Rb2OSeCl4 [#63]
functional: r2SCAN+rVV10
mean net atomic charge of Rb from Bader analysis: 0.88 e
mean net atomic charge of O from Bader analysis: -1.00 e
mean net atomic charge of Se from Bader analysis: 1.64 e
mean net atomic charge of Cl from Bader analysis: -0.60 e

C16H18 [#15]
functional: r2SCAN+rVV10
me*[010]: 1.3 m0
me* at 20° from a: 2.7 m0
effective mass of electrons at an angle of 20° to the normal of the ab plane: 5.2 m0

ScHf5N5 [C2/m]
functional: r²SCAN
per-atom electron population of the occupied Sc(3d) states: 1.6
barycentre of the filled part of the Sc 3d band referenced to the Fermi energy: -4.20 eV
per-atom electron population of the occupied Hf(5d) states: 2.5
barycentre of the filled part of the Hf 5d band referenced to the Fermi energy: -3.61 eV
per-atom electron population of the occupied N(2p) states: 4.1
barycentre of the filled part of the N 2p band referenced to the Fermi energy: -5.35 eV

LiCuIn2Se4 [#82]
functional: r2SCAN+rVV10
electron band mass: 0.14 m0

Cs2UW3O12 [#10]
functional: r2SCAN+U
electronic density of states at the Fermi level N(EF): 0.072 per eV per atom

Ti2RhPt [#123]
functional: r²SCAN
average QTAIM atomic volume of Ti: 9.7 Å3
average QTAIM atomic volume of Rh: 19.0 Å3
average QTAIM atomic volume of Pt: 21.8 Å3

Rb2HgBr3Cl [#71]
functional: r2SCAN + SOC
SOC-induced valence-band spin splitting: 0.00 meV
coefficient α of the SOC-induced valence-band spin splitting: 0.00 eV Å
conduction-band spin splitting: 0.00 meV
SOC-induced spin-splitting parameter α (conduction band): 0.00 eV Å

TlInPaBr6 [#163]
functional: HSE
calculated Eg^dir: 3.31 eV

RbCuMn2Cl8 [#147]
functional: r2SCAN+U+rVV10
electron band mass: 1.70 m0

Co5Ir [#59], recoil-free γ-ray resonance absorption by iridium-193
functional: r²SCAN
isomer shift at Ir nuclei with respect to a metallic Ir absorber: 0.84 mm/s

Hf6RhAs2 [#189]
functional: r²SCAN
E_form: -0.80 eV atom⁻¹

LaAuGe [#187]
functional: r²SCAN
interband contribution to ε2 at 3 eV: 10
interband contribution to ε2 at 5 eV: 9.6

DyCo2B2 [#139]
functional: r²SCAN
mean ε2 over 800–2500 nm (interband only, no Drude term): 23

Y6Mg23As [#225]
functional: r²SCAN
dip position in the reflection spectrum: 690 nm
R_min at the reflectivity dip: 63 %

Hf4GeAs7 [#6]
functional: r²SCAN
electronic density of states at the Fermi level N(EF): 0.17 per eV per atom

C7H7N3OS [#2]
functional: r2SCAN+rVV10
hole effective mass at 10° from the b axis: 2.0 m0
hole effective mass at 6° from the a axis: 8.8 m0